Calculated properties

Fe (elemental iron) (Im3̄m), (110) cleavage through a layer of substitutional Ge on Fe sites, Γ_Ge = 4.55 nm⁻² (1 per 4 primitive 2D cells), cell charge q = 0, cleaved between atomic planes spaced by 1.97 Å by RPBE on rescaled PBEsol geometries (remark: not checked against measurements) → change in unrelaxed cleavage energy per Ge atom with respect to the pristine crystal -1.02 eV, rigid-block cohesive strength estimated at the separation of maximum traction in PBEsol 27.0 GPa, relative change in maximum cleavage stress compared with the pristine crystal, estimated at the PBEsol peak-stress separation -10.5 %